First-principles data

Calculations on CH$_2$CH(ads) → CH$_2$(ads) + CH(ads) on CoSi$_2$(111) with Si termination with optB88-vdW//rev-vdW-DF2 (remark: the same calculation in rev-vdW-DF2 missed its lab check) yield a forward activation barrier from the adsorbed reactant of 1.63 eV.
Calculations on an isolated Rh atom on F–Si(111) with one F bonded to every outermost Si atom with rev-vdW-DF2 (remark: the same calculation in r2SCAN+rVV10 missed its lab check on metal adatoms; it lies within the top layers, so is no ordinary adatom; an idealized termination) yield an adsorption energy relative to the free atom (negative = bound) of -5.063 eV.
Calculations on an O atom (bonded to 2 In and 1 Ga at 1.79 to 2.12 Å) in underdense amorphous InGaZnO$_4$ of density 5.24 g/cm³ (defect-free, quenched sample 3) with HSE06 on r2SCAN geometries (remark: such values missed their lab check; a learned potential made the glass) yield a C_Q (e²qQ/h) of ¹⁷O of 5.35 MHz.
Calculations on the gas-phase dissociative electron attachment e⁻ + CF2=CFCH=CH2 → CH2CCFCF2 + H⁻ (parent molecule: 1,1,2-trifluoro-1,3-butadiene) with CCSD(T)//ωB97X-D3(BJ) (remark: not checked against measurements) yield a thermodynamic threshold energy at 0 K of 3.82 eV.
With CCSD(T)//ωB97X-D3(BJ), we obtain for the gas-phase dissociative electron attachment e⁻ + NClBr2 → NBr2 + Cl⁻ (remark: not checked against measurements) a thermodynamic threshold energy at 0 K of -1.94 eV.
With PBEsol ΔSCF on r2SCAN geometries, we obtain for a Se substitutional on O (Se$_{\mathrm{O}}$) in zinc(II) oxide (charge +2, atom: O with 1 Se at 1.94 Å and 3 Zn at 2.02 to 2.12 Å, 1.9 Å from the defect) (remark: such values missed their lab check; less sure, as charge may have moved towards the hole) an O 1s core-electron binding energy shift (ΔCEBE) relative to the pristine lattice of 1.54 eV.
With r2SCAN+rVV10, we obtain for CH$_3$ on hydroxylated monoclinic ZrO$_2$($\bar{1}$11) with 4.5 bridging OH per nm² (coverage 0.75 per nm², intact) a shortest bond length between an C atom of the adsorbate and an Zr atom of the surface of 2.86 Å and a largest change in C–H bond distance upon adsorption of 0.005 Å.
Calculations on the reaction O-H* + MoO2Cl2 → O-MoO2Cl* + HCl at a full inhibitor layer of methanethiol (bound by MeSH + OH* → CH3S* + H2O; 4.5 per nm²), less one molecule per cell, on non-crystalline Al$_2$O$_3$ with 7.2 surface OH groups per square nanometer (1.11 nm² cell) with r2SCAN+rVV10 (remark: an unconfirmed saddle; one patch of a glass that a learned potential made; the slab has a lower form) yield a Bader charge of the reacting O atom at the transition state of -1.35 e, a Bader charge of the reacting H atom at the transition state of 0.61 e, a Bader charge of the reacting Mo atom at the transition state of 2.51 e and a Bader charge of the reacting Cl atom at the transition state of -0.66 e.
With RPBE, we obtain for Cu diffusion along the (21-31) twin boundary in hcp Ru (remark: the same calculation in r2SCAN missed its lab check) an activation energy for migration of the Cu–vacancy pair on Ru sites along [$\bar{1}$2$\bar{1}$$\bar{3}$] of 1.62 eV, a migration barrier of the pair of substitutional Cu and a vacancy on Ru sites (in the plane, perpendicular to [-12-1-3]) of 1.62 eV, an activation energy for migration of the Cu interstitial or interstitialcy along [$\bar{1}$2$\bar{1}$$\bar{3}$] of 1.16 eV and a migration barrier of the Cu interstitial or interstitialcy (in the plane, perpendicular to [-12-1-3]) of 1.69 eV.
With r²SCAN, we obtain for Li2PdGa in F-43m (remark: not checked against measurements) a Li s-orbital share of the PDOS at E$_F$ of 6 %, a PDOS_Li-p(E$_F$)/ΣPDOS(E$_F$) of 4 %, a Pd s-orbital share of the PDOS at E$_F$ of 4 %, a PDOS_Pd-p(E$_F$)/ΣPDOS(E$_F$) of 3 %, a Pd-d fraction of the projected DOS at the Fermi energy of 21 % and a Ga s-orbital share of the PDOS at E$_F$ of 4 %.
Calculations on the aqueous half-reaction [Ge(OH)5]⁻ + 2 H⁺ + 2 e⁻ ⇌ [Ge(OH)3]⁻ + 2 H2O with ωB97M-V/SMD//B3LYP-D4 with 12 explicit outer waters plus a DLPNO-CCSD(T) correction found without them (remark: the method's mean absolute error on like measurements is 0.09 V) yield a standard reduction potential E° versus the standard hydrogen electrode of -0.21 V.
Calculations on wurtzite-type GaN with lanthanum substituted on 33.3% of the cation sites ((0001) film at +3% biaxial strain, one quasi-random Ga32La16N48 cell, single domain) with r2SCAN+rVV10 (remark: not checked against measurements) yield an elastic stiffness constant C$_{11}$ of 148 GPa, an elastic stiffness constant C$_{12}$ of 82 GPa, an elastic stiffness constant C$_{13}$ of 95 GPa, an elastic stiffness constant C$_{33}$ of 205 GPa and an elastic stiffness constant C$_{44}$ of 46 GPa.
Calculations on diffusion of the Al self-interstitial along the coincidence interface of RhAl(110) with O-terminated α-quartz SiO2(0001) (matched at 10:6 surface cells, rotated by 0°, SiO2 strained by 0.9% and -1.1%) with RPBE (remark: the same calculation in r2SCAN missed its lab check; an idealized interface; may depend on the cell's width) yield an energy barrier to migration along [001] of 1.67 eV, an energy barrier to migration along [1$\bar{1}$0] of 2.01 eV, a minimum migration barrier over directions, relative to the bulk value of 1.49 eV and a migration barrier in the easiest direction minus the bulk's, plus the segregation energy of -7.67 eV.
With harmonic transition-state theory on RPBE//rev-vdW-DF2, we obtain for SiClF$_3$* → SiClF$_2$* + F* on the Si/Ti-terminated C54-TiSi$_2$(131) surface (lattice parameters a < b < c) (remark: DFT didn't follow the whole path) a log10 of the rate constant of the forward reaction in s⁻¹ at 200 °C of 7.8, a log10 of the rate constant of the forward reaction in s⁻¹ at 300 °C of 8.6, a log10 of the rate constant of the forward reaction in s⁻¹ at 400 °C of 9.1, a log₁₀(k_−1/s⁻¹), reverse step, per site with θ = 1 for each reacting adsorbate, T = 300 °C of -4.8 and a common logarithm of the reaction probability per molecule striking the surface from the gas at 300 °C of -7.7.
Calculations on the (10$\bar{1}$1) twin grain boundary in WC-structure TaN with r²SCAN (remark: not checked against measurements) yield a separation work of 4.86 J/m2.
With LAK + Boltzmann transport with a constant mean free path, we obtain for Al$_4$Ba$_7$Ge$_9$ in Fmm2, No. 42 (r2SCAN structure, axes c < a < b) (remark: the same calculation in r2SCAN missed its lab check; so anisotropic that a polycrystal's value can lie far from the mean) an ordinary Hall effect (OHE) coefficient in a weak a-axis magnetic field at 295 K (negative for electrons) of 9.86 ×10⁻¹⁰ m³/C, a weak-field ordinary Hall coefficient at 295 K with the magnetic field along the b axis of 3.27 ×10⁻¹⁰ m³/C, a 295 K low-field ordinary Hall coefficient (B along c, electrons negative, holes positive) of -49.4 ×10⁻¹⁰ m³/C and a direction-averaged ordinary low-field Hall coefficient R$_H$ at 295 K (negative for electrons) of -12.1 ×10⁻¹⁰ m³/C.
Calculations on a Si vacancy with added 2 H near the interface of SiO2 on the polar faces of 4H-SiC (3.2 Å into the 4H-SiC from interface 1, the Si face, (0001), of 4H-SiC against SiO2) with HISS (remark: one site in one model; the same calculation in HSE06 missed its lab check) yield a position of the -1/-2 charge transition level relative to the valence-band maximum of 4H-SiC of 2.47 eV.
Calculations on vacancy-mediated Ag diffusion in nickel monosilicide in Pnma, No. 62 (on Ni's site, paired with a vacancy of Ni, axes b < a < c) with r²SCAN (remark: this method missed its lab check; an upper bound) yield an extrinsic diffusion activation energy (fixed vacancy concentration) of 2.41 eV.
Calculations on the polar dissociation of an isolated SnH$_3$(NH$_2$) molecule to SnH$_3$⁺ and NH$_2$⁻ by electron impact with B2GP-PLYP-D3(BJ)//ωB97X-D3(BJ) (remark: not checked against measurements) yield a thermodynamic threshold energy at 0 K of 10.03 eV.
With RPBE on r2SCAN+rVV10 geometries, we obtain for single Mg atom on freestanding 1T-TiS$_2$ monolayer with one S vacancy in the top S layer (remark: the same calculation in r2SCAN+rVV10 missed its lab check; a site away from the opening is lower) a −ΔE$_{ads}$ at the most stable site, relative to the free atom of 1.88 eV and a ΔE at the most stable site, relative to an adatom on the defect-free sheet of 0.24 eV.
Calculations on an O atom (bonded to 1 In and 2 Ga; 2.94 Å from the defect) at interstitial H (charge -1; as H on metal; nearest metals Zn at 1.7 Å, In at 2.0 Å, Zn at 2.4 Å, Ga at 3.2 Å and In at 3.2 Å) in amorphous indium gallium zinc oxide with an atomic ratio of In:Ga:Zn = 4:2:3 with r²SCAN (remark: not checked against measurements; a learned potential made the glass; usually not the lowest form at this charge; without the cell's charged background, about 0.2 eV higher per unit of positive charge; with the core hole its sign may differ) yield an initial-state O 1s core-level binding energy shift relative to the O average in the defect-free film of 0.27 eV and an O 1s BE shift (initial state only, same atom, defective minus pristine) of -0.11 eV.
Calculations on the reaction Me-amd* → CH3NC(CH2)NCH3* + H* on Si-terminated NiSi2(111) (Me-amd: N,N'-dimethylacetamidinate) with optB88-vdW//rev-vdW-DF2 (remark: not checked against measurements) yield a ΔE$_r$ (each adsorbed species calculated separately) of 0.19 eV.
With transition-state theory on RPBE//r2SCAN+rVV10, we obtain for the etch step *WOF3 + *F → WOF4(g) (the W is an adatom, and takes F from the terrace) on F-covered W(110) (0.9 F atoms per nm² on the terrace) (1.13 nm² cell) (remark: not checked against measurements; a higher saddle may lie on the way; the products lie above the transition state) a log10 of the barrier-crossing rate constant in s⁻¹ at 25 °C of -1.7, a log10 of the barrier-crossing rate constant in s⁻¹ at 250 °C of 4.3 and a log10 of the barrier-crossing rate constant in s⁻¹ at 600 °C of 7.5.
With r²SCAN, we obtain for an N dangling bond (backed by three Ga) with added F near the interface of Al2O3 on GaN(0001) (1.3 Å into the GaN from interface 2, the N face, (000-1), of GaN against Al2O3) (remark: one site in one model; the site was built around H, so may be tight; a lower structure may be missing; the passivant doesn't stay bonded at the defect; the defect moves or rebonds away from this site; not checked against measurements) a defect passivation energy with a reservoir of F$_2$ molecules and a mid-gap Fermi level in GaN (negative for an exothermic reaction) of -1.81 eV and a passivation reaction energy (negative if exothermic) from HF, releasing 1/2 H2 (Fermi level at mid-gap of GaN) of 1.01 eV.